Calculated properties

a collision-limit estimate on PBE0-D3(BJ) predicts that the gas-phase reaction PbH3 → PbH2 + H (remark: not checked against measurements) has a log10 of an upper bound on the high-pressure rate constant in s⁻¹ (200 °C) of 1.2, a log10 of an upper bound on the high-pressure rate constant in s⁻¹ (300 °C) of 3.7 and a log10 of an upper bound on the high-pressure rate constant in s⁻¹ (400 °C) of 5.6. a collision-limit estimate on ωB97M-V//PBE0-D3(BJ) gives the gas-phase reaction ZrCl3(Me-amd) → ZrCl2(Me-amd) + Cl (Me-amd: N,N'-dimethylacetamidinato) (remark: not checked against measurements) a log10 of an upper bound on the high-pressure rate constant in s⁻¹ (200 °C) of -34.5, a log10 of an upper bound on the high-pressure rate constant in s⁻¹ (300 °C) of -25.7 and a log10 of an upper bound on the high-pressure rate constant in s⁻¹ (400 °C) of -19.4. a collision-limit estimate on ωB97M-V//PBE0-D3(BJ) predicts that the gas-phase reaction Ir(CO)3 → Ir(CO)2 + CO (remark: not checked against measurements; spin-orbit coupling is treated only roughly) has a log10 of an upper bound on the high-pressure rate constant in s⁻¹ (200 °C) of 4.1, a log10 of an upper bound on the high-pressure rate constant in s⁻¹ (300 °C) of 6.2 and a log10 of an upper bound on the high-pressure rate constant in s⁻¹ (400 °C) of 7.8. a collision-limit estimate on ωB97M-V//PBE0-D3(BJ) predicts that the gas-phase reaction TeH(NEtMe) → TeH + NEtMe (remark: not checked against measurements; spin-orbit coupling is treated only roughly) has a log10 of an upper bound on the high-pressure rate constant in s⁻¹ (200 °C) of 0.5, a log10 of an upper bound on the high-pressure rate constant in s⁻¹ (300 °C) of 3.5 and a log10 of an upper bound on the high-pressure rate constant in s⁻¹ (400 °C) of 5.6. a collision-limit estimate on ωB97M-V//PBE0-D3(BJ) predicts that the gas-phase reaction MnCp(CO)2(PH3) → MnCp(CO)(PH3) + CO (remark: not checked against measurements; unsure, as CCSD(T) disagrees) has a log10 of an upper bound on the high-pressure rate constant in s⁻¹ (200 °C) of 0.6, a log10 of an upper bound on the high-pressure rate constant in s⁻¹ (300 °C) of 3.8 and a log10 of an upper bound on the high-pressure rate constant in s⁻¹ (400 °C) of 6.0. a collision-limit estimate on CCSD(T)//PBE0-D3(BJ) predicts that the gas-phase reaction Ba(allyl)2 → Ba(allyl) + allyl (remark: not checked against measurements; the program warned about an electronic state) has a log10 of an upper bound on the high-pressure rate constant in s⁻¹ (200 °C) of -6.9, a log10 of an upper bound on the high-pressure rate constant in s⁻¹ (300 °C) of -2.4 and a log10 of an upper bound on the high-pressure rate constant in s⁻¹ (400 °C) of 0.7. a collision-limit estimate on PBE0-D3(BJ) predicts that the gas-phase reaction HfCl3(NC4H8) → HfCl3 + NC4H8 (NC4H8: pyrrolidino) (remark: not checked against measurements) has a log10 of an upper bound on the high-pressure rate constant in s⁻¹ (200 °C) of -23.5, a log10 of an upper bound on the high-pressure rate constant in s⁻¹ (300 °C) of -16.1 and a log10 of an upper bound on the high-pressure rate constant in s⁻¹ (400 °C) of -10.8. a collision-limit estimate on r2SCAN-D4//PBE0-D3(BJ) predicts that the gas-phase reaction InH2I → InHI + H (remark: not checked against measurements) has a log10 of an upper bound on the high-pressure rate constant in s⁻¹ (200 °C) of -13.2, a log10 of an upper bound on the high-pressure rate constant in s⁻¹ (300 °C) of -8.0 and a log10 of an upper bound on the high-pressure rate constant in s⁻¹ (400 °C) of -4.3. a collision-limit estimate on CCSD(T)//PBE0-D3(BJ) predicts that the gas-phase reaction AuMe(NMe3) → AuMe + NMe3 (remark: not checked against measurements) has a log10 of an upper bound on the high-pressure rate constant in s⁻¹ (200 °C) of 2.6, a log10 of an upper bound on the high-pressure rate constant in s⁻¹ (300 °C) of 5.2 and a log10 of an upper bound on the high-pressure rate constant in s⁻¹ (400 °C) of 7.0. a collision-limit estimate on CCSD(T)//PBE0-D3(BJ) gives the gas-phase reaction [Ca(OEt)2]2 → 2 Ca(OEt)2 (remark: not checked against measurements) a log10 of an upper bound on the high-pressure rate constant in s⁻¹ (200 °C) of -6.8, a log10 of an upper bound on the high-pressure rate constant in s⁻¹ (300 °C) of -1.9 and a log10 of an upper bound on the high-pressure rate constant in s⁻¹ (400 °C) of 1.6. a collision-limit estimate on ωB97M(2)//PBE0-D3(BJ) predicts that the gas-phase reaction Ru(dmpd)2 → Ru(dmpd) + dmpd (dmpd: 2,4-dimethylpentadienyl) (remark: not checked against measurements; far from the other functionals) has a log10 of an upper bound on the high-pressure rate constant in s⁻¹ (200 °C) of -34.9, a log10 of an upper bound on the high-pressure rate constant in s⁻¹ (300 °C) of -24.9 and a log10 of an upper bound on the high-pressure rate constant in s⁻¹ (400 °C) of -17.9. a collision-limit estimate on CCSD(T)//PBE0-D3(BJ) predicts that the gas-phase reaction Bi(OH) → Bi + OH (remark: not checked against measurements) has a log10 of an upper bound on the high-pressure rate constant in s⁻¹ (200 °C) of -13.0, a log10 of an upper bound on the high-pressure rate constant in s⁻¹ (300 °C) of -8.1 and a log10 of an upper bound on the high-pressure rate constant in s⁻¹ (400 °C) of -4.7. a collision-limit estimate on PBE0-D3(BJ) gives the gas-phase reaction W(SiMe3)Cl5 → WCl5 + SiMe3 (remark: not checked against measurements; spin-orbit coupling is treated only roughly) a log10 of an upper bound on the high-pressure rate constant in s⁻¹ (200 °C) of 4.2, a log10 of an upper bound on the high-pressure rate constant in s⁻¹ (300 °C) of 6.8 and a log10 of an upper bound on the high-pressure rate constant in s⁻¹ (400 °C) of 8.5. a collision-limit estimate on r2SCAN-D4//PBE0-D3(BJ) gives the gas-phase reaction BiH2(NiPr2) → BiH2 + NiPr2 (remark: not checked against measurements) a log10 of an upper bound on the high-pressure rate constant in s⁻¹ (200 °C) of 4.4, a log10 of an upper bound on the high-pressure rate constant in s⁻¹ (300 °C) of 6.8 and a log10 of an upper bound on the high-pressure rate constant in s⁻¹ (400 °C) of 8.6. a collision-limit estimate on CCSD(T)//PBE0-D3(BJ) predicts that the gas-phase reaction Hf(NH2)(NMe2)3 → Hf(NMe2)3 + NH2 (remark: not checked against measurements) has a log10 of an upper bound on the high-pressure rate constant in s⁻¹ (200 °C) of -31.2, a log10 of an upper bound on the high-pressure rate constant in s⁻¹ (300 °C) of -22.8 and a log10 of an upper bound on the high-pressure rate constant in s⁻¹ (400 °C) of -16.8. a collision-limit estimate on ωB97M(2)//PBE0-D3(BJ) predicts that the gas-phase reaction Ge(guan)2 → Ge(guan) + guan (guan: N,N'-diisopropyl-2-dimethylamidoguanidinato) (remark: not checked against measurements) has a log10 of an upper bound on the high-pressure rate constant in s⁻¹ (200 °C) of -11.3, a log10 of an upper bound on the high-pressure rate constant in s⁻¹ (300 °C) of -5.6 and a log10 of an upper bound on the high-pressure rate constant in s⁻¹ (400 °C) of -1.6.